RPBE predicts that a (10-110) slab of rhombohedral Ti5CN4 (R-3m, rhombohedral) has an adsorption energy of intact NH3 (RPBE) of -0.35 eV.
RPBE predicts that a (01-15) slab of rhombohedral Y2Mg2Si2Te (R-3m, rhombohedral) has an adsorption energy of intact NH3 (RPBE) of -0.80 eV.
RPBE gives a (001) slab of tetragonal NaY4GaS4 (I4/m, tetragonal) an adsorption energy of intact NH3 (RPBE) of -0.69 eV.
RPBE predicts that a (100) slab of tetragonal Sc2CO (I41/amd, tetragonal) has an adsorption energy of intact NH3 (RPBE) of -0.46 eV.
RPBE predicts that a (01-18) slab of rhombohedral HfTi3C3N (R3m, rhombohedral) has an adsorption energy of intact NH3 (RPBE) of -0.67 eV.